Simulation summary

Formula	Case	Method	Remark	Vibrational zero-point energy [eV]
gaseous SbH(NEtMe)2⁻	doublet, anion of: bis(ethylmethylamido)hydridoantimony	ωB97X-D3(BJ)	the ion is at best metastable	6.113
gaseous SbCl3(PMe3)⁺	doublet, in loosely held pieces, cation of: trichloro(trimethylphosphine)antimony	ωB97X-D3(BJ)	-	3.209
gaseous V(tBu)Cl3⁻	triplet, rearranged, anion of: (tert-butyl)trichlorovanadium	ωB97X-D3(BJ)	-	3.374
gaseous CoH(iPr-amd)⁺	quintet, cation of: (N,N'-diisopropylacetamidinato)hydridocobalt	ωB97X-D3(BJ)	a ground state's spin is unsure	6.831